- ordered Mg$_{0.5}$Hg$_{0.5}$S (P3m1, No. 156), (11$\bar{2}$0)-oriented surface, terminated by MgHgS$_2$ over MgHgS$_2$: r2SCAN surface energy per unit area 0.4 J m⁻²